crystal, space group, case, functional, remark, result, experimental value
W2S3Se, Pm, -, LDA, -, calculated minimum direct energy gap 1.284 eV, -
ordered AlAs0.5Sb0.5, No. 115, "(100) surface plane, 19.1 Å thick", LDA, -, ionization potential (IP) 5.1 eV, -
ordered W0.5Mo0.5C, No. 164, -, PBE, -, DOS near EF (about ±0.2 eV) 0.345 states/eV per atom; mean Fermi speed 3.771 10⁵ m/s, -
Ba1 O6 Sr1 Te1 Zn1, No. 216, -, PBEsol+U, doubtful, direction-averaged hole mass mh (harmonic mean) 1.045 m0, -
TiCoBi, F-43m, "(110) surface, 10.5 Å film", LAK, -, ionization potential (IP) 4.2 eV, -
Si4 Ta1 Ti1, No. 22, "neutral Ti antisite on the Ta site (TiTa), supercell of 36 atoms", WC, -, DOS near EF (about ±0.4 eV) 0.282 states/eV per atom, -
S1 Y1, No. 71, -, PBEsol, -, calculated band gap Eg 0.0 eV, "S1 Y1 (Fm-3m): band gap = 0 eV (a metal, no gap)"
Br3 Cl3 Cr1 Ti1, -, atomically thin sheet, r²SCAN, -, maximum spin magnetic moment on a single atom 2.898 Bohr magnetons, -
CaTe2, Pa-3, -, r²SCAN, -, lattice parameter along the a axis 7.581 Å, -
B1 C1 Li1, No. 194, "substitutional Mg on the Li site (MgLi), 1/18 substitution", PBE+D3, doubtful: it includes the strain energy of another functional's geometry, energy of substitution 0.9 eV, -
Co1 Hf1 Si1, No. 216, "(110) surface plane, 10.2 Å thick", rev-vdW-DF2, doubtful: it includes the strain energy of another functional's geometry, surface energy 2.0 J m-2, -
Mg3Zn2O5, Immm, -, r²SCAN, -, volume 9 Å3/atom, -